Simulation summary

OFR2 predicts that a neutral oxygen-site vacancy ($\mathrm{V_{O}}$) in RaAs$_2$O$_6$ [P-31m] (27-atom supercell, referenced to the pure elements) has a ΔE$_f$ of 3.70 eV. r2SCAN+rVV10 gives a neutral nickel-on-cobalt antisite ($\mathrm{Ni_{Co}}$) (next to 4 B, 3 Co, 5 Fe and 3 Ni) in Fe$_3$Co$_4$NiB$_4$ [Cmm2] (36-atom supercell, referenced to the pure elements) a ΔE$_f$ of 0.08 eV. DFT-HSE06 predicts that a neutral scandium-site vacancy ($\mathrm{V_{Sc}}$) (site 2 of 3) in YSc$_6$N$_7$ [Immm] (28-atom supercell, referenced to the pure elements) (remark: doubtful: it includes the strain energy of another functional's geometry) has a ΔE$_f$ of 11.84 eV. DFT-PBEsol predicts that a neutral Sr vacancy in SrNiSnGe2 [I4mm] (25-atom cell, from the pure elements) has a ΔE$_f$ of 2.86 eV. PET-MAD-S 1.6 (machine-learned potential) gives a neutral gallium-on-arsenic antisite ($\mathrm{Ga_{As}}$) (site 1 of 2) in ordered GaAs$_{0.6}$Sb$_{0.4}$ [I-4m2] (30-atom supercell, referenced to the pure elements) a ΔE$_f$ of 1.74 eV. TPSS gives a neutral zirconium-site vacancy ($\mathrm{V_{Zr}}$) in ordered Hf$_{0.5}$Zr$_{0.5}$ [P-6m2] (Hf-rich chemical potentials, 36 atoms per supercell, biaxial ε$_∥$ = +3% in (0001)) (remark: doubtful: it includes the strain energy of another functional's geometry) a ΔE$_f$ of 2.45 eV. MACE-MPA-0+D3(BJ) (machine-learned potential) gives neutral oxygen at an interstitial site ($\mathrm{O_{i}}$) in Rb$_2$ThCl$_2$I$_4$ [C2/m] (36-atom supercell, referenced to the pure elements) a ΔE$_f$ of -1.33 eV. AM05 predicts that a neutral Ag-on-Te antisite (4-fold site) in ScAgTe2 [R3m] (28-atom cell, from the pure elements) (remark: doubtful: it includes the strain energy of another functional's geometry) has a ΔE$_f$ of 3.25 eV. DFT-r2SCAN gives a neutral germanium-on-arsenic antisite ($\mathrm{Ge_{As}}$) in BeGePAs [Cc] (40-atom supercell, referenced to the pure elements) a ΔE$_f$ of 1.49 eV. DFT-PBEsol predicts that a neutral palladium-site vacancy ($\mathrm{V_{Pd}}$) (site 2 of 4) in Hf$_2$MnPd$_9$ [P4/mmm] (24-atom supercell, referenced to the pure elements) has a ΔE$_f$ of 2.24 eV. PET-OMAD-S (machine-learned potential) gives a neutral Nb vacancy in TaNb4Ga3 [C2/c] (32-atom cell, from the pure elements) a ΔE$_f$ of 2.69 eV. PET-OMat-S (machine-learned potential) predicts that a neutral Ga vacancy in Sc3Rh2PdGa3 [P31m] (27-atom cell, from the pure elements) has a ΔE$_f$ of 1.93 eV. DFT (LDA) predicts that a neutral aluminum-on-copper antisite ($\mathrm{Al_{Cu}}$) in AgCuAl$_4$ [P3m1] (24-atom supercell, referenced to the pure elements) (remark: doubtful: it includes the strain energy of another functional's geometry) has a ΔE$_f$ of -0.45 eV. DFT-r2SCAN gives a neutral zinc-site vacancy ($\mathrm{V_{Zn}}$) (site 3 of 3) in PdZn$_3$ [C2/m] (supercell size: 32 atoms, chemical potential limit: Pd-rich) (remark: doubtful) a ΔE$_f$ of 0.32 eV. DFT-r2SCAN predicts that a neutral zinc-on-zirconium antisite ($\mathrm{Zn_{Zr}}$) in ZrMoZn$_4$ [F-43m] (24-atom supercell, referenced to the pure elements) has a ΔE$_f$ of 2.93 eV. DFT-HSE06 gives a neutral Zn vacancy in La2ScZn [P4mm] (32-atom cell, from the pure elements) (remark: doubtful: it includes the strain energy of another functional's geometry) a ΔE$_f$ of 1.49 eV. SevenNet-0 (machine-learned potential) gives a neutral calcium-site vacancy ($\mathrm{V_{Ca}}$) (site 2 of 2) in CaSb [P-62m] (supercell size: 36 atoms, chemical potential limit: Sb-rich) (remark: doubtful) a ΔE$_f$ of 1.13 eV. r2SCAN+D3(BJ) predicts that a neutral sulfur-site vacancy ($\mathrm{v_{S}}$) (site 2 of 4) in CsVP$_2$S$_7$ [C2] (33-atom supercell, referenced to the pure elements) (remark: doubtful: it includes the strain energy of another functional's geometry) has a ΔE$_f$ of 1.50 eV. DFT (LDA) predicts that a neutral Au-on-Ag antisite in Au3Ag [Pmm2] (32-atom cell, Ag-rich) (remark: doubtful: it includes the strain energy of another functional's geometry) has a ΔE$_f$ of 0.10 eV. PET-OMat-S (machine-learned potential) predicts that neutral nitrogen at an interstitial site ($\mathrm{N_{i}}$) in Pd$_5$AuCu$_2$ [I4/mmm] (32-atom supercell, referenced to the pure elements) has a ΔE$_f$ of 1.59 eV. MACE-MPA-0 (machine-learned potential) predicts that a neutral nickel-on-arsenic antisite ($\mathrm{Ni_{As}}$) in NiSbAs [Pmn2$_1$] (24-atom supercell, referenced to the pure elements) has a ΔE$_f$ of 1.55 eV. optB88-vdW predicts that a neutral mercury-on-rubidium antisite ($\mathrm{Hg_{Rb}}$) in Rb$_2$PdHg$_2$Cl$_8$ [C2/m] (26-atom supercell, referenced to the pure elements) has a ΔE$_f$ of 4.46 eV. LAK gives a neutral hafnium-site vacancy ($\mathrm{V_{Hf}}$) (15-fold site) in Hf$_4$Al$_3$ [Cmmm] (supercell size: 28 atoms, chemical potential limit: Al-rich) (remark: doubtful: it includes the strain energy of another functional's geometry) a ΔE$_f$ of 3.54 eV. MACE-MPA-0 (machine-learned potential) predicts that a neutral Zr vacancy (17-fold site) in Zr5Sb3S [P-31m] (54-atom cell, from the pure elements) has a ΔE$_f$ of 1.36 eV.